[HSE06 at r2SCAN's lattice] wurtzite gallium mononitride, Fe(Ga)–B(Ga) center, charge 0, C1 symmetry, local vibrational mode: the 3rd highest of 7 (remark: may lie within the host's longitudinal optical band): harmonic wavenumber = 768 cm^-1
[HSE06 at r2SCAN's lattice] zinc-blende gallium monoarsenide (F-43m), Si(Ga)–Be(Ga) center, charge 0, Cs symmetry, local vibrational mode: the 2nd highest of 6: ω_harm (64-site cell, 1 k-point) = 484 cm^-1
[PBEsol] low-cristobalite SiO₂(101) (single-silanol coverage: 4.9 nm⁻²), band of the O-H stretch of OH bonded to Si (one mode per cell) at the reacting site before the step O-SiMe3* + SiH2(NEt2)2 → O-SiH2(NEt2)* + SiMe3(NEt2) (earlier: SiMe3(NMe2) binds at O-H and loses NMe2 as HNMe2), in-plane cell area of 1.6 nm² (remark: such values missed their lab check in r2SCAN+rVV10): harmonic wavenumber = 3652 cm^-1
[PBEsol] a-InGaZnO₄ with 6.9 surface OH sites per nm², band of the O-H stretch of hydrogen-bonded OH bonded to Ga and In (one mode per cell) at the reacting site after the step O-AlCl2* + H2O → O-AlCl(OH)* + HCl (earlier: AlCl3 monomer binds at O-H and loses Cl as HCl), in-plane cell area of 1.2 nm² (remark: such values missed their lab check in r2SCAN+rVV10; one small patch, and a learned potential made the glass; the product may have lower forms): harmonic wavenumber = 3027 cm^-1
[PBEsol] Ru(0001), with a quarter layer of O in hcp hollows (2×2), band of the symmetric Ru-C stretch of CH bonded to two C and Ru (one mode per cell) at the reacting site after the step RuCp2 → C10H9Ru* + H* (RuCp2 dissociates at a C-H bond of a ring), in-plane cell area of 1.0 nm² (remark: such values missed their lab check in r2SCAN+rVV10; the product may have lower forms): harmonic wavenumber = 350 cm^-1
[r2SCAN+rVV10] AlN(10-10) surface with each top-layer Al capped by one OH and each top-layer N by one H, band of the bend of NH bonded to three Al (mixed with the Mo-O stretch of O bonded to Mo; the highest in wavenumber of 3 such; one mode per cell) at the reacting site after the step O-H* + MoO2Cl2 → O-MoO2Cl* + HCl, in-plane cell area of 0.9 nm² (remark: the product may have lower forms): harmonic wavenumber = 992 cm^-1
[r²SCAN] α-Al2O3 (R-3c), C on Al's site next to Y on Al's site, charge +2, C1 symmetry, local vibrational mode: the 3rd highest of 3, mostly of atoms other than the defect's C (remark: its lab check passed, but had no case like this): harmonic wavenumber = 1059 cm^-1
[PBEsol at r2SCAN's lattice] CuAu-type In₀.₅Ga₀.₅As, Hᵢ–Zn(Ga) center, In and Ga in alternate (001) planes (the real alloy is mostly random), charge 0, Cs symmetry, local vibrational mode: the 3rd highest of 3, a bend or wag of H across its bond to As: ω_harm (64-site cell, 1 k-point) = 419 cm^-1
[rev-vdW-DF2] hydroxylated monoclinic HfO2(-111), with 2.3 terminal OH and 2.3 bridging OH per nm², band of the bend of OH bonded to two Hf (the 2nd highest in wavenumber of 7 such; one mode per cell) at the reacting site before the step O-H* + O-Hf(OH)3* → (O)2Hf(OH)2* + H2O (earlier: HfCl4 binds at O-H and loses Cl as HCl, then H2O replaces the grafted group's Cl with OH, releasing HCl (three times)), 1.3 nm² cell (remark: such values missed their lab check in r2SCAN+rVV10): harmonic wavenumber = 962 cm^-1
[HSE06 at r2SCAN's lattice] hexagonal lanthanum sesquioxide (P-3m1), point defect Al(La), charge -1, Cs but nearly C3v symmetry, local vibrational mode: the highest of 4 (remark: its lab check passed, but had no case like this): harmonic wavenumber = 686 cm^-1
[r2SCAN+rVV10] clean Ir(111), gain peak (mostly the O-H stretch of weakly hydrogen-bonded OH bonded to two Ir) in the infrared difference spectrum (after less before, reacting groups only, field normal to the surface, 20 cm-1 line width) of the step H2O → OH* + H* (H2O dissociates at a bond to H), in-plane cell area of 1.0 nm² (remark: such values missed their lab check in r2SCAN+rVV10; the product may have lower forms): harmonic wavenumber = 3612 cm^-1
[rev-vdW-DF2] Si(110) surface with all other sites capped by H, band of the rock of SiH3 bonded to Ge (mixed with the rock of SiH3 bonded to Si; 2 modes per cell) at the reacting site after the step Si2H6(g) → SiH3* + SiH3* (at two bonded surface atoms (bare Si and bare Ge)), in-plane cell area of 1.3 nm² (remark: the product may have lower forms): intensity-weighted mean harmonic frequency = 491 cm^-1
[PBEsol] W(110) bearing 0.5 ML O at threefold hollow sites in a (2×1) arrangement, band of the symmetric C-H stretch of CH3 bonded to Si (3 modes per cell) at the reacting site after the step SiMe3(NMe2) → SiMe3* + NMe2*, in-plane cell area of 1.1 nm² (remark: such values missed their lab check in r2SCAN+rVV10; the product may have lower forms): intensity-weighted mean harmonic frequency = 2950 cm^-1
[PBEsol] clean Au(111), band of the skeletal bend at N bonded to two Au and two C (mixed with the rock of CH3 bonded to N; the higher in wavenumber of 2 such; one mode per cell) at the reacting site after the step SiMe3(NMe2) → SiMe3* + NMe2*, in-plane cell area of 1.2 nm² (remark: such values missed their lab check in r2SCAN+rVV10; the real surface's full reconstruction is left out; the product may have lower forms): harmonic wavenumber = 466 cm^-1
[PBEsol] β-phase Si₃N₄ (0001) surface with areal densities of 6.0 NH₂/nm² and 6.0 NH/nm², band of the rock of NH2 bonded to Si (mixed with the bend of NH bonded to two Si; the lower in wavenumber of 2 such; one mode per cell) at the reacting site before the step N-MoF5* + NH3 → N-MoF4(NH2)* + HF (earlier: MoF6 binds at N-H and loses F as HF; one surface proton had also moved), in-plane cell area of 1.5 nm² (remark: such values missed their lab check in r2SCAN+rVV10): harmonic wavenumber = 782 cm^-1
[r²SCAN] zinc-blende aluminium arsenide (F-43m), Si(Al)–Be(Al) center, charge 0, Cs symmetry, local vibrational mode: the 3rd highest of 3 (remark: may lie within the host's longitudinal optical band): harmonic wavenumber = 427 cm^-1, ω_harm (64-site cell, 1 k-point) = 420 cm^-1, wavenumber ν̃ in the harmonic approximation (Si-30 replacing Si-28 on the defect's Si site) = 427 cm^-1
[RPBE] tungstenite (tungsten(IV) sulfide) (P6₃/mmc), C(S)–C(S) center, 2H polytype, at the measured lattice, charge 0, D3h symmetry, local vibrational mode: the highest of 5, shared by the defect's C and C, 2-fold degenerate: harmonic wavenumber = 708 cm^-1
[RPBE at r2SCAN's lattice] ordered Hf₀.₅Zr₀.₅O₂ (Pc), Hᵢ–La(Zr) center, polar orthorhombic phase, Hf and Zr in alternate (001) planes, charge -2, C1 symmetry, local vibrational mode: the 2nd highest of 3: ω_harm (96-site cell, 1 k-point) = 1193 cm^-1